Simulation summary

When NaAg<sub>2</sub>SbCl<sub>8</sub> in P-1 is calculated with r2SCAN+rVV10, the average Bader volume of Na is 9.6 Å3, the average Bader volume of Ag is 20.9 Å3, the average Bader volume of Sb is 12.9 Å3 and the average Bader volume of Cl is 29.2 Å3. When La<sub>5</sub>In<sub>2</sub>Bi<sub>2</sub> in Cmce is calculated with r2SCAN+rVV10, the average Bader volume of La is 27.0 Å3, the average Bader volume of In is 39.7 Å3 and the average Bader volume of Bi is 46.6 Å3. We ran r2SCAN+rVV10 on TlCuScSe3 in P21/m and found that its average Bader volume of Tl is 28.7 Å3, its average Bader volume of Cu is 13.0 Å3, its average Bader volume of Sc is 10.6 Å3 and its average Bader volume of Se is 30.5 Å3. When MgRuIrO<sub>6</sub> in P-31c is calculated with DFT-r2SCAN, the average Bader volume of Mg is 4.3 Å3, the average Bader volume of Ru is 10.1 Å3, the average Bader volume of Ir is 11.2 Å3 and the average Bader volume of O is 11.0 Å3. We ran DFT-r2SCAN on AgBi<sub>2</sub>InS<sub>5</sub> in Cmc2<sub>1</sub> and found that its average Bader volume of Ag is 21.5 Å3, its average Bader volume of Bi is 24.4 Å3, its average Bader volume of In is 16.0 Å3 and its average Bader volume of S is 26.9 Å3. We ran DFT-r2SCAN on Pd<sub>8</sub>Sn<sub>2</sub>S in Immm and found that its average Bader volume of Pd is 16.4 Å3, its average Bader volume of Sn is 15.8 Å3 and its average Bader volume of S is 13.6 Å3. We ran r2SCAN+U on ZnFeO<sub>3</sub> in P-1 and found that its average Bader volume of Zn is 8.8 Å3, its average Bader volume of Fe is 7.0 Å3 and its average Bader volume of O is 11.5 Å3. When Y4Ni3Rh in Pmm2 is calculated with DFT-r2SCAN, the average Bader volume of Y is 16.6 Å3, the average Bader volume of Ni is 23.2 Å3 and the average Bader volume of Rh is 27.4 Å3. We ran DFT-r2SCAN on La3Ir3Ga2 in Cmcm and found that its average Bader volume of La is 22.6 Å3, its average Bader volume of Ir is 26.6 Å3 and its average Bader volume of Ga is 15.4 Å3. We ran DFT-r2SCAN on MnZrSe<sub>3</sub> in C2/m and found that its average Bader volume of Mn is 12.4 Å3, its average Bader volume of Zr is 13.5 Å3 and its average Bader volume of Se is 32.1 Å3. When C<sub>6</sub>H<sub>10</sub>CuN<sub>2</sub>O<sub>6</sub>S in P-1 is calculated with r2SCAN+rVV10, the average Bader volume of N is 14.5 Å3, the average Bader volume of H is 5.0 Å3, the average Bader volume of Cu is 9.2 Å3, the average Bader volume of C is 7.0 Å3, the average Bader volume of O is 15.9 Å3 and the average Bader volume of S is 26.1 Å3. We ran DFT-r2SCAN on MgAu<sub>3</sub>Zn<sub>2</sub> in P4/mmm and found that its average Bader volume of Mg is 5.6 Å3, its average Bader volume of Au is 22.9 Å3 and its average Bader volume of Zn is 11.5 Å3.